{"compound": "tetragonal PdMo2V3", "space_group": "P4/mmm", "method": "r²SCAN", "enthalpy of formation [eV/atom]": -0.1}
{"compound": "trigonal Al3PSb2", "space_group": "P3m1", "method": "r²SCAN", "volume per atom [Å³ per atom]": 26}
{"compound": "monoclinic ordered Mg0.6Zn0.4O", "space_group": "C2/m", "method": "HSE06", "enthalpy of formation [eV/atom]": -2.2}
{"compound": "α-GeTe", "space_group": "R3m", "method": "optPBE-vdW", "calculated band gap [eV]": 0.6, "lab value": "optical gap = 0.5 eV"}
{"compound": "cubic SnZnCo2", "space_group": "Fm-3m", "system": "(110) biaxial strain, ε = +0.8%", "method": "optB88-vdW", "calculated band gap [eV]": 0.0}
{"compound": "LuNbS2O2", "space_group": "C2", "method": "r²SCAN", "directionally averaged hole effective mass (harmonic mean) [m_0]": 0.781, "highest Γ-point phonon frequency of the simulation cell [1/cm]": 738.0}
{"compound": "Sr2YLuAg2Se6", "space_group": "Cm", "method": "SevenNet-l3i5 (machine-learned potential)", "enthalpy of formation [eV/atom]": -1.5}
{"compound": "rhombohedral AlZnScO4", "space_group": "R3m", "method": "PET-OMat-S (machine-learned potential)", "frequency of the lowest Γ-point optical mode (negative values denote imaginary frequencies) [1/cm]": 105.8, "mean κ_lat (T = 300 K) [W/m·K]": 11.87, "basal-plane (⊥ c) lattice thermal conductivity at T = 300 K [W/m·K]": 14.96, "c-axis lattice thermal conductivity at 300 K [W/m·K]": 5.683, "directionally averaged lattice thermal conductivity at 300 K without isotope scattering [W/m·K]": 12.12}
{"compound": "hexagonal BaLiSb", "space_group": "P-6m2", "method": "HSE06@PBE", "calculated minimum vertical band gap [eV]": 1.221}
{"compound": "rhombohedral ordered BaSr0.5Ca0.5BiBr", "space_group": "R3m", "method": "r²SCAN", "enthalpy of formation [eV/atom]": -1.7}
{"compound": "orthorhombic Pb3SnCo2", "space_group": "Fmm2", "method": "r²SCAN", "remark": "doubtful: the cell and its end members may not have kept one structure", "mixing energy relative to CoSn2 and CoPb2 in the I4/mcm structure [meV per atom]": 18.92}
{"compound": "monoclinic InLu3C2F4", "space_group": "Cm", "method": "PET-MAD-S 1.6 (machine-learned potential)", "volume per atom [Å³ per atom]": 14}